Calculated properties

Al4MoRu [#65], (100) face, 4.5 Å thick film / PET-OMat-S (machine-learned potential) / surface energy 1.61 J/m²
PtSc6Se2 [#189], (10-10) face, 12.9 Å thick film / MACE-MPA-0 (machine-learned potential) / surface energy 0.60 J/m²